DFT results

r2SCAN run on ZnGaTiN3 (zinc gallium titanium nitride) [P2_1] finished: density = 5.29 g/cm³, energy above competing phases = 19 meV/atom, cohesive energy = 4.80 eV/atom
Boltzmann equation in r2SCAN run on GaPON2 [C2/m], temperature: 300, grain: 20 finished: mean lattice thermal conductivity at 300 K by the Boltzmann equation in r2SCAN = 29.59 W/(m K), lattice thermal conductivity in its worst direction at 300 K by the Boltzmann equation in r2SCAN = 20.70 W/(m K), ratio of the best direction's lattice thermal conductivity to the worst's at 300 K by the Boltzmann equation in r2SCAN = 1.95, mean width of the phonons, as a share of their frequency, at 300 K by the Boltzmann equation in r2SCAN = 1.00 %, share of the lattice thermal conductivity that is tunnelling between modes at 300 K by the Boltzmann equation in r2SCAN = 1.03 %, mean lattice thermal conductivity in r2SCAN at 300 K in grains of 20 nm = 8.1 W/(m K)
r2SCAN run on Sc4TaN5 (scandium tantalum nitride) [Immm] finished: bulk modulus = 242 GPa
HSE06 run on GaAlGe2Si4Te2 [P3m1] finished: least vertical distance from the electrons' band to the next, near its edge, in HSE06, up to 5 eV = 0.04 eV
r2SCAN with independent particles and r2SCAN0's gap, at long wavelengths run on pyrite-type SiO2, gap: own, wavelength: 193, thickness: 500 finished: long-wave refractive index by independent particles = 1.81, long-wave birefringence by independent particles = 0.000 [experiment: SiO2 (amorphous, fused quartz): refractive index 1.46 (visible); SiO2 (quartz, P3121): size of the birefringence 0.009 (approximate value)]
HSE06 with spin-orbit coupling run on BeCdZn2P4 (beryllium cadmium zinc phosphide) [P2_1] finished: excess of the least direct gap over the band gap by HSE06 with spin-orbit coupling = 0.58 eV, narrowing of HSE06's band gap by spin-orbit coupling = 0.01 eV
r2SCAN run on Li2SrPbV2O8 [Pc] finished: bulk modulus = 51 GPa
PBEsol run on intermetallic La4MgPd [F-43m] finished: net magnetic moment = 0.00 μB per atom